Ru(CH3)F4(ads) → RuF4(ads) + CH3(ads) on Ru(0001); harmonic transition-state theory on optB88-vdW//rev-vdW-DF2 (remark: the same calculation in rev-vdW-DF2 missed its lab check on barriers; further bonds break past the saddle); log10 of the forward rate constant in s⁻¹ (200 °C) 9.7; log10 of the forward rate constant in s⁻¹ (300 °C) 10.2; log10 of the forward rate constant in s⁻¹ (400 °C) 10.5; log10 of the backward rate constant in s⁻¹ (300 °C, per site at unit coverages) 5.6
CH3C(C)(CH3)NH2(ads) → CH3C(C)CH3(ads) + NH2(ads) on Mo(110); harmonic transition-state theory on r2SCAN+rVV10//rev-vdW-DF2 (remark: the same calculation in rev-vdW-DF2 missed its lab check on barriers); log10 of the forward rate constant in s⁻¹ (200 °C) 7.3; log10 of the forward rate constant in s⁻¹ (300 °C) 8.4; log10 of the forward rate constant in s⁻¹ (400 °C) 9.2; log10 of the backward rate constant in s⁻¹ (300 °C, per site at unit coverages) 1.0